* 3C-carborundum, boron-for-carbon substitution (B$_{\mathrm{C}}$), net spin 1 μB at charge 0 and 0 μB at charge -1: r2SCAN (remark: such values missed their lab check) effective phonon energy at charge 0, 0/-1 configuration coordinate 53 meV, structural relaxation energy of the q = -1 state from the atomic positions of the q = 0 state 0.32 eV, S$_{HR}$ in charge state -1, from the geometry of charge state 0 4.4, effective phonon energy at charge -1, 0/-1 configuration coordinate 65 meV, emission FWHM at 0 K for electron capture in charge state 0 0.40 eV
* a-In–Ga–Zn–O with cation ratio In:Ga:Zn = 2:1:2, In atom (bonded to 5 O; 2.91 Å from the defect) at an O vacancy (charge 0; the missing O was bonded to 1 In, 1 Ga and 1 Zn; nearest metals Ga at 1.7 Å, Zn at 1.8 Å, Zn at 2.6 Å, In at 2.9 Å and Ga at 3.7 Å): HSE06 on r2SCAN geometries (remark: such values missed their lab check, which had only other elements; a learned potential made the glass) ¹¹⁵In quadrupolar coupling constant C_Q 223 MHz